First-principles data

[ωB97X-D3(BJ)] transition state of the gas-phase oxidative addition Pt(acac)2 + H2O → PtH(acac)2(OH), singlet path; acac: acetylacetonate: bond-breaking O···H distance = 1.39 Å, order of the breaking oxygen-hydrogen bond from Mayer analysis = 0.36, interatomic distance R(Pt-O) of the incipient bond = 2.03 Å, forming-bond Pt-O Mayer BO = 0.67, interatomic distance R(Pt-H) of the incipient bond = 1.59 Å, forming-bond Pt-H Mayer BO = 0.64
[ωB97X-D3(BJ)] reactant-side complex (gas-phase oxidative addition, Co(CO)2(NO) + CH3OH → CoH(CH3O)(CO)2(NO)), singlet (remark: spin-contaminated): r_O–H (bond cleaved in the reaction) = 0.96 Å, O-H MBO (bond broken on reaction) = 0.96, distance between the Co and O atoms that become bonded in the reaction = 2.17 Å, Mayer bond order of the new Co–O bond made by the reaction = 0.23, distance between the Co and H atoms that become bonded in the reaction = 2.61 Å, Mayer bond order of the new Co–H bond made by the reaction = 0.00
[PBE0-D3(BJ)] gaseous CFCOH: O-H internuclear distance = 0.96 Å, C-O internuclear distance = 1.31 Å, C-C distance = 1.19 Å, C-F internuclear distance = 1.28 Å
[ωB97X-D3(BJ)] abstraction reaction Si(CH3)4 + OH → Si(CH2)(CH3)3 + H2O in the gas phase: O-H distance (new bond, second product) = 0.96 Å, Mayer bond order (MBO) of the newly formed O–H bond in the second product = 1.00, charge on the oxygen centre in the second product by Hirshfeld partitioning = -0.33 e
[ωB97X-D3(BJ)] transition state of the gas-phase oxidative addition Rh(C2H4)2(acac) + H2O → RhH(C2H4)2(acac)(OH), singlet path; acac: acetylacetonate: bond-breaking O···H distance = 1.42 Å, order of the breaking oxygen-hydrogen bond from Mayer analysis = 0.29, interatomic distance R(Rh-O) of the incipient bond = 2.04 Å, forming-bond Rh-O Mayer BO = 0.63, interatomic distance R(Rh-H) of the incipient bond = 1.73 Å, forming-bond Rh-H Mayer BO = 0.28
[ωB97X-D3(BJ)] the gas-phase oxidative addition Ru(CO)3 + CH3OH → RuH(CH3O)(CO)3: distance in the product between the formerly bonded O and H atoms = 2.97 Å, BO_Mayer(O–H) of the broken bond in the product = 0.00, d(Ru–O) of the new bond in the product = 1.95 Å, MBO of the newly formed Ru–O bond in the product = 0.73, d(Ru–H) of the new bond in the product = 1.56 Å, MBO of the newly formed Ru–H bond in the product = 0.91
[ωB97X-D3(BJ)] the gas-phase oxidative addition Ru(CO)4 + CH3OH → RuH(CH3O)(CO)4: distance in the product between the formerly bonded O and H atoms = 2.63 Å, BO_Mayer(O–H) of the broken bond in the product = 0.00, d(Ru–O) of the new bond in the product = 2.05 Å, MBO of the newly formed Ru–O bond in the product = 0.72, d(Ru–H) of the new bond in the product = 1.62 Å, MBO of the newly formed Ru–H bond in the product = 0.84
[ωB97X-D3(BJ)] transition state of the gas-phase oxidative addition RhCp + H2O → RhHCp(OH), singlet path: bond-breaking O···H distance = 1.34 Å, order of the breaking oxygen-hydrogen bond from Mayer analysis = 0.37, interatomic distance R(Rh-O) of the incipient bond = 2.06 Å, forming-bond Rh-O Mayer BO = 0.49, interatomic distance R(Rh-H) of the incipient bond = 1.60 Å, forming-bond Rh-H Mayer BO = 0.60